Simulation summary

r²SCAN+rVV10 run on clean monoclinic ZrO2(-111) slab, surface Zr atom (bonded to 7 O, and to O of the adsorbate; 1.4 Å below the adsorbate-free surface's top heavy atom) beside reacted SiMe3(OMe) (split into C3H9Si (on O) and CH3O (on Zr)), adsorbate coverage of 0.75 per nm² (remark: other products may be lower) finished: smallest bonded Zr–O distance = 1.97 Å, maximum bond distance r_max(Zr–O) = 2.41 Å, Zr–O(ads) bond length = 2.44 Å